Simulation summary

Task: estimate the transition-state theory on r2SCAN+rVV10 result for (dimethylamino)trimethylsilane adsorbed on (2×1)-O/Mo(110) with 1/2 ML of O at 3-fold sites (cell footprint 1.12 nm², gas pressure set to 10 Pa) (remark: not checked against measurements).
Answer: log10(equilibrium coverage) of the molecularly adsorbed species at 250 °C, as a fraction of sites and with reactions neglected -6.9

Task: estimate the r2SCAN+rVV10//rev-vdW-DF2 result for adsorbed cyclic CCCHCHCH on the CoAl(110) surface exposing both Al and Co (remark: the same calculation in rev-vdW-DF2 missed its lab check; the slab's lower magnetic state isn't used).
Answer: formation energy referenced to gas-phase CH4 and H2 6.50 eV

Task: estimate the scalar-relativistic r2SCAN result for a two-atom system of uncharged F and Ge in free space (pair energy minus the sum of the isolated-atom energies, lowest state found) (remark: not checked against measurements).
Answer: energy relative to the separated atoms at R = 1 Å 36.22 eV, energy relative to the separated atoms at R = 1.1 Å 17.94 eV, energy relative to the separated atoms at R = 1.2 Å 7.280 eV, energy relative to the separated atoms at R = 1.3 Å 1.162 eV, energy relative to the separated atoms at R = 1.4 Å -2.266 eV and energy relative to the separated atoms at R = 1.5 Å -4.103 eV

Q: What does optB88-vdW//rev-vdW-DF2 give for atomic F adsorbed on Ru(0001) precovered with 5.9 N per nm² (1.02 nm² cell) (remark: the same calculation in rev-vdW-DF2 missed its lab check on clean surfaces)?
A: The adsorption energy ΔE_ads (exothermic negative) is -3.99 eV and the coverage-induced change in adsorption energy from the clean surface (positive if weaker) is 0.26 eV.

Q: What does r²SCAN give for a Zn atom (bonded to 4 O; to 5 O without the defect; 2.37 Å from the defect) at an O vacancy (charge 0; the missing O was bonded to 1 In, 1 Ga and 1 Zn; nearest metals Ga at 1.4 Å, In at 1.8 Å, Zn at 2.4 Å, Zn at 3.2 Å and Zn at 3.3 Å) in amorphous mixed oxide of indium, gallium and zinc in the atomic proportions 1:1:2 (remark: such values missed their lab check; a learned potential made the glass)?
A: The ⁶⁷Zn quadrupole coupling constant (C_Q) is 30.7 MHz and the asymmetry parameter η of the electric field gradient tensor is 0.50.

Task: estimate the HSE06-D3(BJ)//r2SCAN+rVV10 result for the reaction butanal → C4H7O* + H* (by C-H scission) on amorphous MoO3 with 4.1 OH per nm² (a model of molybdenum's native oxide) (1.46 nm² cell) (remark: not checked against measurements; one patch of a glass that a learned potential made).
Answer: reaction energy to the adsorbed products, relative to the separated reactants -1.10 eV

Task: estimate the GGA-PBEsol result for GaN (wurtzite), La content 33.3% of cation sites ((0001) film with εxx = εyy = +1% in the film plane, one Ga32La16N48 SQS supercell, all dipoles reversed together via the layered hexagonal structure) (remark: not checked against measurements).
Answer: polarization switching barrier 284.3 meV per formula unit, E_reversed − E_initial (dopants fixed in place) 4.5 meV per formula unit and Ps = ΔP/2 along the c axis 105.6 μC/cm²

Task: estimate the HSE06 ΔSCF on r2SCAN+rVV10 geometries result for a surface O atom (bonded to H and 2 Al, and to Zr of the adsorbate; 0.1 Å above the adsorbate-free surface's top heavy atom) beside the adsorbed product of the step O-H* + O-ZrCl3* → (O)2ZrCl2* + HCl (earlier: ZrCl4 binds at O-H and loses Cl as HCl) on hydroxylated α-Al2O3(0001) surface with 15.3 bridging OH groups per nm² (at a coverage of 0.73/nm²) (remark: its lab check passed, but had no case like this; the product may have lower forms).
Answer: O 1s binding energy (referenced to the vacuum level of the adsorbate-free surface, calibrated to one measured line) 536.11 eV and O 1s core-level shift with respect to the substrate line 1.95 eV

Q: What does HSE06 on r2SCAN geometries give for Al-doped β-Ga2O3 (C2/m, 4.17% of Ga sites substituted, 1.6×10²¹ cm⁻³) (charge-neutral periodic doping, site bonded to 6 oxygen atoms, cell fixed to the undoped r2SCAN lattice, dopant site symmetry m, no spin-orbit interaction) (remark: not checked against measurements; another form is close in energy, and other methods may prefer it)?
A: The ratio of free-carrier concentration in the host bands to dopant concentration is 0.00 and the theoretical energy gap between the highest occupied and lowest unoccupied bands of the doped cell on the k-point mesh is 4.169 eV.

Q: What does ωB97M-V with measured sublimation enthalpies and rev-vdW-DF2's formation energy of the solid give for the reaction 2 NiCp(NO)(g) + 2 SiHCl3(g) + H2(g) → Ni2Si(s) + SiCl4(g) + 2 CpH(g) + 2 NO(g) + 2 HCl(g) (remark: this method missed its lab check)?
A: The enthalpy of reaction at 298 K is -1.25 eV.

Task: estimate the r2SCAN-D4/SMD//B3LYP-D4 result for the aqueous cleavage of the Ge-Si bond of Ge(OSiH3)3-SiH3 (a cluster model of SiGe under its native oxide) by water (pure water, 3 explicit water molecules added, direct reaction, no adduct formed) (remark: this method missed its lab check; ωB97M-V's barriers for Ge and SiGe are far above those from measured etch rates).
Answer: free energy of activation ΔG_act (25 °C, max. rise from reactants or any prior minimum) 168.2 kJ/mol and common logarithm of the transition-state theory (TST) rate per bond per second in pure water at 25 °C -16.7

Task: estimate the one-shot HSE06 on r2SCAN+rVV10 orbitals and geometries result for a free-standing (001) slab of polar orthorhombic (Pca21) HfO2 with 6 cation layers (polar axis [001], 2 HCl added to each side of the 26 Å² surface cell, positive and negative refer to the as-cut polarization) (remark: not checked against measurements).
Answer: energy of the uncleaved crystal above the bulk monoclinic phase (space group P21/c) 71.9 meV per cation

Q: What does PBE0-D3(BJ) give for gaseous Ru(tfac)3 (tfac: trifluoroacetylacetonato)?
A: The shortest center-to-ligand Ru-O distance is 1.991 Å, the longest Ru-O bond length, centre to ligand is 2.013 Å, the intrinsic atomic orbital charge on the central Ru is 1.28 e and the QTAIM atomic charge q(Ru) at the central atom is 1.72 e.

Task: estimate the r2SCAN-D4/SMD//B3LYP-D4 result for the aqueous reaction between the HF2⁻ anion and SiH2(SiH3)-H (a cluster analogue of silicon) that breaks the Si–H bond (microsolvated by 3 extra waters, 1 mol/L etchant, associative route) (remark: this method missed its lab check).
Answer: free energy of activation ΔG_act (25 °C, max. rise from reactants or any prior minimum) 62.3 kJ/mol and log₁₀(k_TST/s⁻¹) per bond (25 °C, [etchant] = 1 M) 1.9

Task: estimate the r²SCAN result for the perfect screw dislocation in InAs (F-43m) (Burgers vector 1/2⟨110⟩, line along ⟨110⟩, core structure: shuffle set, in the middle of a six-membered ring, dipole array with cores 21 Å apart) (remark: this method missed its lab check; the cell has little or no gap, so it may not be converged; the lowest core is split in two, so its energy depends on the cell).
Answer: dislocation core energy difference from the r2SCAN lowest-energy core reconstruction 0.008 eV/Å

Task: estimate the r2SCAN+rVV10 result for a free-standing Hf0.5Zr0.5O2 slab (parent phase: antipolar orthorhombic Pbca, orientation: (210), cation layers: 8) (clean slab, Hf and Zr on alternating planes, indexed to a 10.0 × 5.2 × 5.1 Å bulk cell) (remark: not checked against measurements; the k-mesh can miss a band edge).
Answer: depth of the bulk conduction band minimum below the higher of the two surface vacuum levels 1.82 eV and E_vac − E_CBM(bulk) at the face with the lower vacuum level 1.71 eV

Q: What does GGA-PBEsol give for the band of the Si-Cl stretch of Cl bonded to Si (2 modes per cell) at the reacting site after the step SiH2Cl2(g) → SiH2Cl* + Cl* (at the two atoms of one dimer (bare Si and bare Sn)) on otherwise H-covered Si(001)-2×1 (2.4 nm² cell) (remark: the product may have lower forms)?
A: The harmonic band position averaged over modes with intensities as weights is 528 cm-1.

Q: What does r2SCAN-D4//ωB97X-D3(BJ) give for the gas-phase ion-pair formation e⁻ + MoCpMe → MoMe⁺ + Cp⁻ + e⁻ (remark: not checked against measurements)?
A: The thermodynamic threshold energy at 0 K is 8.84 eV.

Q: What does PBEsol ΔSCF on r2SCAN+rVV10 geometries give for a surface Cu atom (bonded to 9 Cu, and to Cl of the adsorbate; level with the adsorbate-free surface's top heavy atom; one of 6 alike) beside the adsorbed product of the step MoOCl4 → MoOCl3* + Cl* on uncovered (111) face of copper (at a coverage of 1.14/nm²) (remark: its lab check passed, but had no case like this; may be in another magnetic state; the product may have lower forms)?
A: The Cu 2p3/2 core-electron binding energy (CEBE) from EF on a scale anchored to one measured line is 932.59 eV and the Cu 2p3/2 core-level shift with respect to the substrate line is -0.22 eV.

Q: What does r2SCAN+rVV10 give for ZrO2 in the monoclinic P21/c structure with 3.12% O-site vacancies, uncompensated (variable-cell relaxation to zero stress, Zr32O62 supercell) (remark: not checked against measurements)?
A: The smallest pseudocubic lattice constant is 5.123 Å, the intermediate edge length of the pseudocubic cell is 5.233 Å and the longest pseudocubic lattice constant is 5.276 Å.

Q: What does r²SCAN give for a substitutional Ge impurity at the N site in beta-Si3N4 (N site, CN = 3 (Si), d_avg = 1.73 Å, M = 1 μB (q = 0), 0 μB (q = -1), metastable at q = -1) (remark: one charge is never the lowest (negative U))?
A: The mass-weighted structural difference ΔQ = (Σ mi ΔR_i²)^½ between charge states 0 and -1 is 0.93 amu^½ Å and the maximum atomic displacement between charge states 0 and -1 is 0.13 Å.

Task: estimate the r2SCAN+rVV10 on rescaled r2SCAN geometries result for interstitial B in Al (Fm-3m) (most stable site, B next to 6 Al, B taken from α-rhombohedral B) (remark: the same calculation in r2SCAN missed its lab check on heats of solution).
Answer: heat of solution without zero-point correction 1.54 eV

Task: estimate the r2SCAN+rVV10 result for a short-circuited ZrN(111)/Al0.75Sc0.25N(0001)/ZrN(111) capacitor with a wurtzite film and N-terminated electrodes (8-cation-layer film, minority cations ordered in zigzag chains, rocksalt ZrN electrodes strained to the film lattice, monodomain) (remark: not checked against measurements; an electrode reconstructed; an interface reacted).
Answer: out-of-plane E-field in the film (negative if depolarizing) -3.2 MV/cm

Task: estimate the LAK on r2SCAN geometries result for a Ga atom (bonded to 4 O; 2.75 Å from the defect) at an O vacancy (charge 0; the missing O was bonded to 2 Ga and 1 Zn; nearest metals Zn at 1.4 Å, Ga at 1.7 Å, Ga at 2.8 Å, Ga at 3.6 Å and In at 3.7 Å) in amorphous InGaZnO4 of low density (5.24 g/cm³) (remark: such values missed their lab check; a learned potential made the glass).
Answer: ⁷¹Ga quadrupolar coupling constant C_Q 16.9 MHz

Task: estimate the HISS result for O_i point defect near the interface of a-Al2O3 on a-InGa3Zn2O8 (d = 1.6 Å from interface 2 into a-InGa3Zn2O8, bonding: 1 O (q = +2), 2 Ga + 1 Zn (q = -2), EF = VBM of a-InGa3Zn2O8, reference: molecular O2) (remark: one site in one model; includes a wider rearrangement of the stack; not converged with the cell's size; not checked against measurements).
Answer: formation energy of the +2 charge state -3.19 eV

Q: What does ωB97M-V/SMD//B3LYP-D4 give for Si-O bond breaking by the H3PO4/H3O⁺ pair in the water-solvated Si(CH3)(OH)2-OSiH3 cluster model of a low-dielectric-constant organosilicate (3 additional explicit water molecules, 1 M preassociated etchant, direct pathway without an adduct, not the lowest pathway found) (remark: this method missed its lab check)?
A: The free energy of activation ΔG_act (25 °C, max. rise from reactants or any prior minimum) is 75.6 kJ/mol.

Q: What does r2SCAN on HSE06 geometries give for a C–Al defect pair (C_{Si}–Al_{Si}) in alpha-quartz SiO2 (charge 0, spin 1/2, about C1 symmetry, nucleus: C with 3 O at 1.24 to 1.30 Å, part of the defect, 2.52 Å from the atom with the most spin)?
A: The atomic spin population (Voronoi partitioning) is -0.001 electrons.

Task: estimate the r2SCAN+rVV10 on rescaled rev-vdW-DF2 geometries result for the Si-terminated IrSi(011) slab with Pt substituted at one Si site 4.5 Å below the surface (crystal axes b, a, c in order of increasing length) (remark: the same calculation in rev-vdW-DF2 missed its lab check on pure metals; a whole plane shifted sideways, so it may depend on the slab's size).
Answer: substitutional formation energy E_form (Pt supplied by solid platinum, Si removed to solid silicon) 3.23 eV

Task: estimate the HSE result for a substitutional Cl impurity in C (No. 227).
Answer: nearest-neighbour Cl–C distance, charge state -1 1.71 Å, Δr(Cl) from the lattice site, q = -1 0.42 Å, nearest-neighbour Cl–C distance, charge state -2 1.71 Å and Δr(Cl) from the lattice site, q = -2 0.47 Å

Task: estimate the one-shot HSE06 on r2SCAN+rVV10 orbitals and geometries result for a freestanding (210)-oriented film of rocksalt MgO (Fm-3m, 26 cation layers thick) (unpassivated) (remark: not checked against measurements).
Answer: surface energy per unit area (mean of both faces) 1.74 J m⁻² and energy relative to the bulk rock salt (Fm-3m) phase 163.3 meV per cation

Task: estimate the optB88-vdW//rev-vdW-DF2 result for the reaction cyclo[C(CH3)N(CH3)SiN(CH3)]* → SiN(C(CH3)(NCH3))(CH3)* on Ir(111) (remark: not checked against measurements).
Answer: ΔE_rxn (species adsorbed separately) -0.15 eV

Q: What does LC-ωPBE-D3(BJ)/SMD//B3LYP-D4 with no outer waters give for the aqueous conversion of [CdF3(H2O)2]⁻ (distorted trigonal bipyramidal, singlet) to [CdF3(H2O)]⁻ (tetrahedral, singlet) (balanced with H2O(l)) (remark: not checked against measurements)?
A: The ΔG° at 25 °C is -6.7 kJ/mol.